Simulation summary

When NbOI₃ (C2) is calculated with hybrid DFT (HSE06), the computed minimum direct band gap is 1.57 eV, the computed energy gap including spin-orbit interaction is 1.44 eV and the computed direct gap Eg,dir with spin-orbit coupling included is 1.49 eV.
When TaNb₂WSe₈ (Imm2) is calculated with hybrid DFT (HSE06), the computed minimum direct band gap is 0.39 eV.
We ran hybrid DFT (HSE06) on ordered Rb₀.₅K₁.₅NpTe₃ (C2/m) and found that its computed minimum direct band gap is 1.02 eV.
When NaBi₂OsO₆ (R3) is calculated with hybrid DFT (HSE06), the computed minimum direct band gap is 2.21 eV.